{"formula": "monoclinic MnPd2F6", "sg": "C2/m", "xc": "r2SCAN+U", "mass per unit volume [g/cm³]": 5.11}
{"formula": "Li3ScTi4Co2Ni3Ge5", "sg": "C2", "case": "temperature: 600, doping: 21", "xc": "r2SCAN's bands with HSE06's correction to the gap (with spin-orbit coupling)", "computed signed energy gap Eg including SOC (negative for overlapping bands) [eV]": 1.15}
{"formula": "Cs5SnP3", "sg": "P21/c", "case": "temperature: 300", "xc": "Boltzmann equation in r2SCAN", "lattice thermal conductivity (κxx + κyy + κzz)/3 at 300 K in r2SCAN [W m-1 K-1]": 0.22, "smallest principal value of the lattice thermal conductivity tensor at 300 K from the Boltzmann transport equation with r²SCAN [W m-1 K-1]": 0.20, "anisotropy factor κ_lat(max)/κ_lat(min) at T = 300 K from the BTE with the r2SCAN meta-GGA": 1.17, "average phonon broadening relative to mode frequency at 300 K from the BTE with the r2SCAN functional [%]": 6.30, "relative coherence contribution to the lattice thermal conductivity at 300 K (BTE, r2SCAN) [%]": 59.00}
{"formula": "tetragonal LaGd4Y3O8Te2F4", "sg": "P4mm", "case": "gap: HSE06, wavelength: 193, period: 100, width: 30, height: 150", "xc": "Meep, on r2SCAN with the gap of HSE06", "wire-grid polarizer extinction ratio at 193 nm [dB]": 49.2, "pass-axis transmittance of the wire grid at 193 nm [%]": 28}
{"formula": "rhombohedral PdSnS4", "sg": "R-3m", "xc": "r2SCAN+rVV10", "G [GPa]": 25, "E-modulus [GPa]": 63}
{"formula": "GaAlAsP", "sg": "R3m", "xc": "HSE06 hybrid DFT", "V/N [A^3/atom]": 21.7}
{"formula": "trigonal CdGe8Se2", "sg": "P-3m1", "xc": "HSE06 hybrid DFT", "computed VBM–CBM gap [eV]": 0.43}
{"formula": "tetragonal Rb3Zn4As4Br", "sg": "P4/mmm", "xc": "phonons alone in r2SCAN, at 300 K", "electronic mean free path ℓ at T = 300 K calculated with r²SCAN [nm]": 10.7}
{"formula": "hexagonal MgNi3O7", "sg": "P63", "xc": "HSE06 hybrid DFT", "computed VBM–CBM gap [eV]": 2.56}
{"formula": "trigonal Li63Al8N8", "sg": "P3m1", "xc": "r2SCAN meta-GGA", "ΔEf [eV atom⁻¹]": -0.32}
{"formula": "hexagonal Au2GaSb", "sg": "P-6m2", "xc": "r2SCAN meta-GGA", "V/N [A^3/atom]": 21.4}
{"formula": "orthorhombic AgScHfO4", "sg": "Pnma", "xc": "TASK", "TASK-calculated energy separation between the lowest direct gap and the fundamental gap [eV]": 0.22}
{"formula": "monoclinic copper molybdate (CuMoO4)", "sg": "P21/c", "xc": "r2SCAN+U", "G [GPa]": 19, "E-modulus [GPa]": 45}
{"formula": "rhombohedral BaCaSbI", "sg": "R3m", "xc": "rev-vdW-DF2", "ΔEf [eV atom⁻¹]": -1.37}
{"formula": "monoclinic BaCuAuO4", "sg": "C2/m", "xc": "r2SCAN meta-GGA", "G [GPa]": 29, "E-modulus [GPa]": 76}
{"formula": "Na3Li(CN2)2", "sg": "R-3", "xc": "r2SCAN, of the electrons alone, at long wavelengths", "birefringence δ": 0.017, "optical index n": 1.601}
{"formula": "cubic LiZn2Ge(111) slab", "sg": "Fm-3m", "xc": "r2SCAN meta-GGA", "remark": "perhaps lowered by a distortion", "E_surf [J m⁻²]": 0.08}
{"formula": "orthorhombic BaFe2OS2", "sg": "Pmmn", "xc": "r2SCAN meta-GGA", "G [GPa]": 29, "E-modulus [GPa]": 73}
{"formula": "monoclinic SrAl2GeO6", "sg": "P21/c", "xc": "r2SCAN meta-GGA", "ΔEf [eV atom⁻¹]": -2.89}
{"formula": "trigonal Pt2Hg", "sg": "P-3m1", "xc": "optB86b-vdW", "mass per unit volume [g/cm³]": 19.41, "decomposition energy (negative if stable) [meV atom⁻¹]": 113, "density of states at the Fermi energy [per eV per atom]": 0.61}
{"formula": "rhombohedral Ba6SrYb2Al6O18", "sg": "R-3m", "xc": "r2SCAN meta-GGA", "G [GPa]": 55, "E-modulus [GPa]": 140}
{"formula": "trigonal Ti2W", "sg": "P-3m1", "xc": "r2SCAN+rVV10", "V/N [A^3/atom]": 16.2}
{"formula": "monoclinic Sr2Ca2Dy2NiAl2O11", "sg": "C2/m", "xc": "first-order quasi-harmonic phonons in HSE06 (with r2SCAN's k-mesh correction)", "vibrationally corrected HSE06 volume V at T = 300 K [A^3/atom]": 12.17, "absolute ratio of negative- to positive-Grüneisen mode contributions to thermal expansion at 300 K (HSE06) [%]": 0.00}
{"formula": "SrTe", "sg": "P63/mmc", "xc": "r2SCAN meta-GGA", "ΔEf [eV atom⁻¹]": -1.98}
{"formula": "orthorhombic BeAl2Te4(111) slab", "sg": "Amm2", "xc": "r2SCAN+rVV10", "E_surf [J m⁻²]": 0.29}
{"formula": "ZnAl2GeSb4", "sg": "I-42m", "case": "carriers: both", "xc": "a thermal average over PBEsol's bands (fitted to HSE06's, with spin-orbit coupling)", "conduction-band conductivity mass m*σ based on HSE06 band energies [m_0]": 0.296, "hole conductivity effective mass (HSE06 bands) [m_0]": 0.339}
{"formula": "Cu2ZnGaSi2P3S3", "sg": "P31", "xc": "r2SCAN meta-GGA", "G [GPa]": 50, "E-modulus [GPa]": 126}
{"formula": "cubic MgSc2O4", "sg": "Fd-3m", "xc": "TASK", "TASK-calculated energy separation between the lowest direct gap and the fundamental gap [eV]": 0.00}
{"formula": "KCuO", "sg": "Cmcm", "xc": "r2SCAN meta-GGA", "magnetic moment [Bohr magnetons per atom]": 0.00}
{"formula": "SrOs3PtSb12", "sg": "R-3", "xc": "HSE06 hybrid DFT", "computed VBM–CBM gap [eV]": 0.58}
{"formula": "orthorhombic YNbO3", "sg": "Pca21", "xc": "r2SCAN with independent particles and HSE06's gap", "difference in optical absorption threshold between polarizations [eV]": 1.71, "electronic contribution to the relative permittivity at the independent-particle level": 6.52, "maximum theoretical power conversion efficiency (PCE) of a solar absorber layer 500 nm thick [%]": 17.2, "absorption coefficient at 589 nm [per μm]": 0.00}
{"formula": "tetragonal ZnBeTe2", "sg": "P-4m2", "xc": "HSE06 hybrid DFT", "computed VBM–CBM gap [eV]": 2.54}